r2SCAN+D4 gives Cs3AgAuCl2Br3 in I4mm (remark: doubtful: the cell and its end members may not have kept one structure) an energy of mixing ΔE_mix (reference states: Cs3Ag2Cl2Br3 and Cs3Au2Cl2Br3, both in space group I4/mmm) of 0.765 meV per atom.